{"compound": "antipolar orthorhombic (Pbca) Hf0.5Zr0.5O2", "system": "clamped to the polar phase's (001) plane at -2% biaxial strain, in its own lowest orientation, one quasi-random Hf16Zr16O64 cell", "method": "DFT-LDA", "remark": "not checked against measurements", "shortest edge of the pseudocubic cell [Å]": 4.897, "middle edge of the pseudocubic cell [Å]": 5.094, "longest edge of the pseudocubic cell [Å]": 5.198}
{"compound": "ZrO₂:Ge (P21/c monoclinic, Ge on 6.25% of cation sites) with the dopants filling neighbouring cation layers in turn, the layers normal to the b axis of the polar phase", "system": "fully relaxed Zr₃₀Ge₂O₆₄ supercell", "method": "HSE06 hybrid DFT", "remark": "not checked against measurements", "shortest edge of the pseudocubic cell [Å]": 5.132, "middle edge of the pseudocubic cell [Å]": 5.151, "longest edge of the pseudocubic cell [Å]": 5.354}